First-principles data

[PET-OMat-S (machine-learned potential)] Be2Si2P3Sb (C2): shear modulus (Hill average) = 57.64 GPa, Young's modulus (Hill average) = 139.0 GPa, Poisson's ratio (Hill average) = 0.206, longitudinal speed of sound in a polycrystal = 6.951 km/s, transverse speed of sound in a polycrystal = 4.231 km/s, elastic Debye temperature = 525.0 K
[PET-OMAD-S (machine-learned potential)] HfSi (Cmcm): shear modulus (Hill average) = 79.80 GPa, Young's modulus (Hill average) = 201.7 GPa, energy relative to the Pnma structure = 4.82 meV/atom, Poisson's ratio (Hill average) = 0.264, longitudinal speed of sound in a polycrystal = 4.924 km/s, transverse speed of sound in a polycrystal = 2.788 km/s
[PET-OMat-S (machine-learned potential)] Pt3ZnGa2 (P4/mmm): shear modulus (Hill average) = 30.62 GPa, Young's modulus (Hill average) = 86.51 GPa, elastic constant C11 = 183.4 GPa, elastic constant C12 = 169.8 GPa, elastic constant C13 = 119.2 GPa, elastic constant C33 = 311.6 GPa
[PET-OMAD-S (machine-learned potential)] InGaPBi (P2221): shear modulus (Hill average) = 19.81 GPa, Young's modulus (Hill average) = 52.48 GPa, Poisson's ratio (Hill average) = 0.325, longitudinal speed of sound in a polycrystal = 3.488 km/s, transverse speed of sound in a polycrystal = 1.778 km/s, elastic Debye temperature = 195.0 K